Computed values

[vdW-DF3-opt2] tetragonal LaBiOSeS in P4/nmm, tetragonal: total magnetic moment per atom = 0.00 Bohr magnetons per atom
[r2SCAN+rVV10] rhombohedral Cu3AlP2 in R3m, rhombohedral: formation energy from the elements = -0.02 eV per atom
[DFT (r2SCAN)] orthorhombic AlGe3N5 in Cmc2_1, orthorhombic: calculated lowest direct bandgap = 2.11 eV
[PBEsol+DMFT at 600 K] HoCrO4 in I41/amd, double counting: following, kelvin: 600 (remark: 4f levels left out): magnetic-ion contribution to the states at the poorer edge of that gap = 0.00 %
[r2SCAN+rVV10] monoclinic ScAlSiO5 in P2_1/c, monoclinic: calculated band gap = 5.20 eV
[DFT (r2SCAN)] triclinic ZnHfMoO6 in P-1, triclinic: crystallographic density Dx = 7.03 g cm⁻³, energy above the lowest-energy combination of other phases = 23 meV atom⁻¹, cohesive energy per atom = 5.96 eV per atom
[DFT (r2SCAN)] cubic Mn4CoGa3 in Im-3m, cubic: crystallographic density Dx = 7.33 g cm⁻³, energy above the lowest-energy combination of other phases = 31 meV atom⁻¹, cohesive energy per atom = 3.49 eV per atom, Fermi-level density of states = 0.23 per eV per atom
[r2SCAN+rVV10] triclinic CuTaF8 in P-1, triclinic, spin-restricted: formation energy from the elements = -2.67 eV per atom